Ca2BO3F (R-3c) (on the lattice of Cd2BO3F) was studied in DFT-HSE06, where its calculated band gap equals 5.3 eV.
Within DFT-HSE06, Na2InNiF8 (P2/m) (on the lattice of Ag2InNiF8) is found to have a largest spin moment on one atom of 0.926 μB.
Cu2AlBSe4 (I-4) was studied in DFT-r2SCAN, where its electron effective mass equals 0.16 electron masses.
TaNb5C3Te6 (Cm) was studied in optB86b-vdW (remark: doubtful: it includes the strain energy of another functional's geometry), where its formation energy equals -0.6 eV per atom.
Within DFT-r2SCAN, FeAg12In3 (P4/mmm) is found to have a density of 9.848 g/cm³, a mean distance to the nearest neighbour of 2.900 Å, a lattice constant a of 4.170 Å, a lattice constant c of 16.43 Å and a mean distance from the Ag site to its 12 nearest neighbours of 2.935 Å.
Within r2SCAN+SOC, Pd3TaTeSe7 (Pm) (-1.2% uniaxial strain along [001]) is found to have a density of states within about 0.4 eV of the Fermi level of 0.403 states/eV per atom.
Ag2MnSnS4 (I-4) was studied in DFT-r2SCAN, where its volume equals 24 Å³ per atom.
Ba2Pd6SiAs (R-3m) was studied in DFT-HSE06, where its lowest optical phonon at the zone centre (negative if imaginary) equals 54.42 cm⁻¹.
Sr2SnP2 (Immm) was studied in PET-OMAD-S (machine-learned potential), where its lowest optical phonon at the zone centre (negative if imaginary) equals 105.1 cm⁻¹.
Within PET-MAD-S 1.6 (machine-learned potential), CdHg4Se3STe (C222_1) (-2% biaxial strain in the (010) plane) is found to have an energy relative to the unstrained cell of 2.746 meV/atom and a mean in-plane stress, positive in tension of -0.733 GPa.
Within SevenNet-l3i5 (machine-learned potential), Na3AsSe3 (R3c) is found to have a bulk modulus of 16 GPa.
Within r2SCAN+D3(BJ), C15H26O3S (P1) (at 1.5 GPa) (remark: doubtful) is found to have an electron effective mass of 3.37 electron masses.